Calculated properties

Task: estimate the HSE result for Pd2AgCu3 [P4/mmm].
Answer: computed band-gap energy 0.00 eV

Task: estimate the revM06 result for InScN2 [P3m1].
Answer: computed band-gap energy 3.40 eV